SrGe2 (P-3m1) by r2SCAN -> field gradient Vzz (Sr) 1.94 ×10²¹ V/m², field gradient's asymmetry (Sr) 0.00, quadrupole coupling size (Sr) 14.3 MHz, highest NQR line (Sr) 2.39 MHz, field gradient Vzz (Ge) -6.81 ×10²¹ V/m², field gradient's asymmetry (Ge) 0.00